Simulation summary

Task: estimate the HSE06 result for a (100)-oriented film of SrRhZn (ca. 9 Å thick, in the ordered crystal's own setting).
Answer: calculated band gap 0.0 eV

Task: estimate the r²SCAN+rVV10 result for the (100) surface of Co3PtPd2 (C2/m) (16.4 Å film).
Answer: calculated band gap 0.0 eV

Q: What does PBEsol give for the (110) surface of Ti4RhCo (P4/mmm) (8.5 Å film)?
A: The calculated band gap is 0.0 eV.

Task: estimate the HSE12s result for the (110) surface of MnSn4Te5 (I4) (20.7 Å film) (remark: not the ground state).
Answer: calculated band gap 0.5 eV

Task: estimate the rSCAN result for IrRu8 (C2/m).
Answer: calculated band gap 0.0 eV

Q: What does optPBE-vdW give for the (100) surface of Cd2Zn3S4Se (Imm2) (7.9 Å film)?
A: The calculated band gap is 1.8 eV.

Q: What does r²SCAN+D3(BJ) give for an atomically thin sheet of LiAlP2S6 (C2/c) (2-layer-thick film)?
A: The calculated band gap is 3.2 eV.

Q: What does WC give for PdNiSi2 (P2_1/m)?
A: The calculated band gap is 0.0 eV.

Q: What does HSE06 give for the (1 0 1) surface of K2OsO2Cl4 (I4/mmm) (16.3 Å thick) (remark: doubtful: the cells may differ in a second way, such as a distortion that only some of them made, so their differences needn't come from the stated change)?
A: The calculated band gap is 3.3 eV.

Q: What does HSEsol give for the (10-11) surface of hexagonal close-packed Al (19.6 Å thick)?
A: The calculated band gap is 0.0 eV.
Experimentally, bulk Al (phase not stated) has a band gap of 0 eV (a metal, no gap).

Q: What does HSE06 give for WMo4Si3 (I4/mcm)?
A: The calculated band gap is 0.0 eV.

Task: estimate the PBEsol+DMFT result for the (10-10) surface of Pt5Ni (P-62m) (12.2 Å thick).
Answer: calculated band gap 0.0 eV